Task: estimate the HSE06 ΔSCF on r²SCAN geometries result for a Sn-on-In substitution (Sn(In)) in ZB indium(III) phosphide (charge +1, atom: P with 1 Sn at 2.53 Å and 3 In at 2.60 Å, 2.5 Å from the defect) (remark: such values missed their lab check, which had only other elements; one k-point can split like atoms by about 0.3 eV).
Answer: ΔBE(P 2p) vs. defect-free bulk 0.59 eV